DFT results

DSH run on B1 strontia, O-site Br, substitution level 1/16 (remark: doubtful) finished: net spin moment of the cell = 0.000 μB, largest spin moment on one atom = 0.000 μB
PBEsol run on Mg5O6Zn (#123), neutral Zn antisite on the Mg site (site 3 of 3), 48-atom host supercell, chemical potentials taken from the elemental phases finished: formation energy = 2.82 eV